Mn₂ZnC (space group P6₃/mmc) by rMS-RPBEl => density of states within about 0.4 eV of the Fermi level 0.437 states/eV per atom, spin polarisation near the Fermi level -38.96 %, largest spin moment on one atom 2.546 μB
Ta₁₀Ga₆C (space group P3̄1m) by MGGAC => density of states within about 0.4 eV of the Fermi level 0.422 states/eV per atom